Calculated properties

tetragonal ZnGeP2(100)/monoclinic BiO2(100) by r2SCAN+rVV10 => separation work 2.21 J m-2, smallest cross-interface atomic separation 1.75 Å, interface dipole (ID) -0.180 eV
tetragonal MoO2(101)/cubic Li2S(110), fit 2 by r2SCAN+rVV10 (remark: this method failed a lab check: work of separation) => separation work 0.941 J m-2
trigonal Ge2Sb2Te5(0001)/monoclinic TaON(100) by r2SCAN+rVV10 => separation work 0.304 J m-2, smallest cross-interface atomic separation 2.97 Å, interface dipole (ID) -0.508 eV
cubic Pt(110)/orthorhombic ZrGe2(021), fit 4 by r2SCAN+rVV10 => separation work 4.10 J m-2, smallest cross-interface atomic separation 2.37 Å, contact potential difference (CPD) 0.694 eV
cubic ZnSe(110)/tetragonal Ba2ZnN2(101), fit 3 by r2SCAN+rVV10 => separation work 0.345 J m-2, smallest cross-interface atomic separation 3.49 Å, interface dipole (ID) 2.06 eV
rhombohedral CaCO3(10-14)/rhombohedral NaNO3(10-14) by r2SCAN+rVV10 => separation work 0.824 J m-2, smallest cross-interface atomic separation 2.29 Å, interface dipole (ID) 0.206 eV
hexagonal Hf(0001)/hexagonal WN(0001) by r2SCAN+rVV10 => separation work 5.81 J m-2, smallest cross-interface atomic separation 2.04 Å, contact potential difference (CPD) -2.57 eV
P-4m2 InGaAs2(100) [zincblende (110)] on P-4m2 AlGaAs2(100) [zincblende (110)] by r2SCAN+rVV10 => separation work 1.77 J m-2, smallest cross-interface atomic separation 2.43 Å, interface dipole (ID) 0.117 eV
P63/mmc MgMoN2(10-12) on P-4m2 Ga2AsP(100) [zincblende (110)] by r2SCAN+rVV10 => separation work 1.42 J m-2, smallest cross-interface atomic separation 1.64 Å, interface dipole (ID) 0.440 eV
P-6m2 WN(10-10) on P-6m2 TaN(10-10), fit 2 by r2SCAN+rVV10 => separation work 3.56 J m-2, smallest cross-interface atomic separation 2.14 Å, contact potential difference (CPD) -0.455 eV
tetragonal Nb3Si2(100)/cubic TiN(100) by r2SCAN+rVV10 => separation work 2.57 J m-2, smallest cross-interface atomic separation 2.09 Å, contact potential difference (CPD) 0.570 eV
hexagonal Mg(0001)/trigonal Ni2In3(01-11) by r2SCAN+rVV10 => separation work 1.58 J m-2, smallest cross-interface atomic separation 2.51 Å, contact potential difference (CPD) -0.400 eV
cubic MgRh2O4(110)/cubic MgO(100), fit 2 by r2SCAN+rVV10 => separation work 1.08 J m-2, smallest cross-interface atomic separation 2.08 Å, interface dipole (ID) 1.26 eV
cubic Ag(100)/cubic AgCl(100) by r2SCAN+rVV10 (remark: this method failed a lab check: work of separation) => separation work 1.05 J m-2
orthorhombic La3TaO7(110)/rhombohedral NaLuS2(0001) by r2SCAN+rVV10 => separation work 1.99 J m-2, smallest cross-interface atomic separation 2.28 Å, interface dipole (ID) 0.880 eV
cubic NaF(100)/triclinic HfZrO4(001) [baddeleyite (001)] by r2SCAN+rVV10 => separation work 0.739 J m-2, smallest cross-interface atomic separation 2.04 Å, interface dipole (ID) -2.24 eV
cubic Ir(111)/rhombohedral Bi(0001) by r2SCAN+rVV10 => separation work 1.52 J m-2, smallest cross-interface atomic separation 2.85 Å, contact potential difference (CPD) 1.55 eV
hexagonal La(0001)/hexagonal Zr(0001) by r2SCAN+rVV10 => separation work 2.47 J m-2, smallest cross-interface atomic separation 3.08 Å, contact potential difference (CPD) -1.00 eV
orthorhombic TiB(001)/cubic Cu(110), fit 4 by r2SCAN+rVV10 => separation work 3.96 J m-2, smallest cross-interface atomic separation 2.04 Å, contact potential difference (CPD) -0.640 eV
F-43m BP(110) on R-3m AgInO2(01-12) by r2SCAN+rVV10 => separation work 2.09 J m-2, smallest cross-interface atomic separation 1.41 Å, interface dipole (ID) 0.870 eV
I-42m V3S(110) on Cmc21 BaMgF4(010) by r2SCAN+rVV10 (remark: this method failed a lab check: work of separation) => separation work 0.635 J m-2
tetragonal YSi2(001)/cubic Al(100) by r2SCAN+rVV10 => separation work 2.19 J m-2, smallest cross-interface atomic separation 2.60 Å, contact potential difference (CPD) 0.222 eV
hexagonal GaN(10-10)/trigonal MgCl2(0001) by r2SCAN+rVV10 => separation work 0.282 J m-2, smallest cross-interface atomic separation 3.32 Å, interface dipole (ID) 0.268 eV
tetragonal MnO2(110)/TiO2(110) (P42/mnm), fit 2 by r2SCAN+rVV10 => separation work 2.43 J m-2, smallest cross-interface atomic separation 1.88 Å, interface dipole (ID) 0.611 eV
cubic Ag3PO4(100)/cubic SrTiO3(100) by r2SCAN+rVV10 => separation work 1.28 J m-2, smallest cross-interface atomic separation 2.00 Å, interface dipole (ID) 0.289 eV
P-4m2 AlInAs2(112) [zincblende (110)] on I4/mmm Bi2O2Se(103) by r2SCAN+rVV10 => separation work 1.12 J m-2, smallest cross-interface atomic separation 1.76 Å, interface dipole (ID) 0.420 eV
I4/mmm VNi3(112) on Fm-3m PbSe(111) by r2SCAN+rVV10 (remark: this method failed a lab check: work of separation) => separation work 1.52 J m-2
orthorhombic Ca3Ti2O7(100)/monoclinic As2Te3(001) by r2SCAN+rVV10 => separation work 0.517 J m-2, smallest cross-interface atomic separation 1.79 Å, interface dipole (ID) -1.87 eV
Ccce AuSn4(010) on P213 RuSi(100) by r2SCAN+rVV10 (remark: this method failed a lab check: work of separation) => separation work 2.24 J m-2
trigonal Hf2N2S(0001)/hexagonal ZnO(10-10) by r2SCAN+rVV10 => separation work 1.76 J m-2, smallest cross-interface atomic separation 2.05 Å, interface dipole (ID) 0.500 eV
W(110) (Pm-3n)/orthorhombic Fe3Al2Si4(010) by r2SCAN+rVV10 => separation work 5.25 J m-2, smallest cross-interface atomic separation 2.46 Å, contact potential difference (CPD) -0.442 eV
Fm-3m Rh(110) on Fd-3m TiW(110) [bcc (110)], fit 2 by r2SCAN+rVV10 => separation work 6.26 J m-2, smallest cross-interface atomic separation 2.54 Å, contact potential difference (CPD) 0.0761 eV